Simulation summary

| crystal | space group | system | method | remark | result |
|---|---|---|---|---|---|
| In$_2$BNP$_2$ | P3m1, no. 156 | Ge-for-B substitution, 1-in-4 replacement | LDA | doubtful: it includes the strain energy of another functional's geometry | substitution energy E$_{sub}$ 0.3 eV |
| tetragonal SrTiO$_3$ | I4/mcm, no. 140 | Au-for-Ti substitution, 1-in-8 replacement | HSE06 | doubtful: it includes the strain energy of another functional's geometry | substitution energy E$_{sub}$ 12.3 eV |
| Sc$_2$Ir$_3$Zn(10$\bar{1}$0) | P$\bar{3}$m1, no. 164 | 11.5 Å thin film | BLYP | - | electron work function 3.0 eV |
| HfSeH$_2$ | R$\bar{3}$m, no. 166 | sheet, N = 3 layers | HSE12s+SOC | - | conduction-band effective mass 0.58 mₑ |
| TiCrAs | P$\bar{6}$2m, no. 189 | neutral antisite As on the Ti sublattice, 27-atom host supercell, chemical potentials taken from the elemental phases | HSE06 | doubtful: it includes the strain energy of another functional's geometry | E$_{form}$ -1.5 eV |
| Rb$_2$HOCl(010) | P2$_1$/m, no. 11 | 8.8 Å thin film | r2SCAN | - | electron affinity 1.0 eV |
| TiAg$_4$(100) | I4/m, no. 87 | 6.4 Å thin film | PBEsol | - | N(E) within ~0.2 eV of E$_F$ 0.984 states/eV per atom |
| MgSc2Sn | P4/mmm | neutral Sc-on-Sn antisite, 32-atom cell | OFR2 | - | N(E) within ~0.4 eV of E$_F$ 1.005 states/eV per atom |
| V$_2$Al | I4/mmm, no. 139 | neutral B in an interstitial position, 27-atom host supercell | HSE06 | - | N(E) within ~0.4 eV of E$_F$ 0.506 states/eV per atom |
| ordered Cd$_{0.375}$Zn$_{0.625}$Te | Pmm2, no. 25 | I-for-Te substitution (site 5 of 6), 1-in-16 replacement | HSE06 | doubtful | substitution energy E$_{sub}$ 1.5 eV |
| Pd$_8$Cu$_2$In(100) | C2/m, no. 12 | 13.2 Å thin film | r2SCAN+SOC | doubtful | N(E) within ~0.2 eV of E$_F$ 0.830 states/eV per atom |
| Pt$_7$Ag$_2$ | P$\bar{3}$1m, no. 162 | - | HSEsol | - | N(E) within ~0.2 eV of E$_F$ 0.808 states/eV per atom |